Simulation summary

At the PBE level, a (110) slab of chalcopyrite CuGaSe2 (film 4.0 angstroms in thickness) (remark: doubtful: it includes the strain energy of another functional's geometry) shows a surface energy γ of 0.24 J/m2.